According to DFT-PBE, rhombohedral YSc$_{2}$AlN$_{4}$ in R3m (remark: doubtful: the gap is so narrow that the bands may be inverted) has an average electron effective mass of 0.27 mₑ.